{"compound": "MgCo4O8", "space_group": "C2/m", "method": "hybrid DFT (HSE06)", "theoretical minimum direct band gap [eV]": 2.57}
{"compound": "C15H15CuNO5", "space_group": "P2_1", "method": "hybrid DFT (HSE06)", "theoretical minimum direct band gap [eV]": 3.45}
{"compound": "C15H14BrN2O3V", "space_group": "Pc", "method": "hybrid DFT (HSE06)", "theoretical minimum direct band gap [eV]": 3.38, "theoretical band gap with SOC [eV]": 3.37}
{"compound": "Rb2PbHg2Te4", "space_group": "C2/m", "method": "hybrid DFT (HSE06)", "theoretical minimum direct band gap [eV]": 1.44, "theoretical band gap with SOC [eV]": 1.03, "theoretical minimum direct band gap with spin-orbit coupling [eV]": 1.19}
{"compound": "Fr2RbF3", "space_group": "Immm", "method": "hybrid DFT (HSE06)", "theoretical minimum direct band gap [eV]": 6.49, "theoretical band gap with SOC [eV]": 6.27, "theoretical minimum direct band gap with spin-orbit coupling [eV]": 6.36}
{"compound": "SrCa2US6", "space_group": "R3", "method": "hybrid DFT (HSE06)", "theoretical minimum direct band gap [eV]": 2.50, "theoretical band gap with SOC [eV]": 2.22, "theoretical minimum direct band gap with spin-orbit coupling [eV]": 2.26}
{"compound": "K3NaPu2O9", "space_group": "P-3m1", "method": "hybrid DFT (HSE06)", "theoretical minimum direct band gap [eV]": 2.84}
{"compound": "SnVF4", "space_group": "C2/c", "method": "r2SCAN+U", "theoretical minimum direct band gap [eV]": 1.25, "theoretical band gap with SOC [eV]": 1.14}
{"compound": "AlBr2Cl", "space_group": "Amm2", "method": "r2SCAN+rVV10", "theoretical minimum direct band gap [eV]": 3.93}
{"compound": "CeP5", "space_group": "P2_1/m", "method": "hybrid DFT (HSE06)", "theoretical minimum direct band gap [eV]": 0.66}
{"compound": "Ba2SrF6", "space_group": "Immm", "method": "hybrid DFT (HSE06)", "theoretical minimum direct band gap [eV]": 8.77, "theoretical band gap with SOC [eV]": 8.73}
{"compound": "YAg2F5", "space_group": "Pnma", "method": "hybrid DFT (HSE06)", "theoretical minimum direct band gap [eV]": 3.77, "theoretical band gap with SOC [eV]": 3.65, "theoretical minimum direct band gap with spin-orbit coupling [eV]": 3.65}
{"compound": "Gd2Zr2O5Se2", "space_group": "I4/mmm", "method": "DFT (r2SCAN)", "theoretical minimum direct band gap [eV]": 2.11}
{"compound": "chromium difluoride dioxide", "space_group": "P2_1/c", "method": "hybrid DFT (HSE06)", "theoretical minimum direct band gap [eV]": 4.21, "theoretical band gap with SOC [eV]": 4.21}
{"compound": "HgZnS2", "space_group": "Pmc2_1", "method": "hybrid DFT (HSE06)", "theoretical minimum direct band gap [eV]": 1.60, "theoretical band gap with SOC [eV]": 1.60, "theoretical minimum direct band gap with spin-orbit coupling [eV]": 1.60}
{"compound": "MnPtF6", "space_group": "R-3", "method": "hybrid DFT (HSE06)", "theoretical minimum direct band gap [eV]": 3.48, "theoretical band gap with SOC [eV]": 3.48}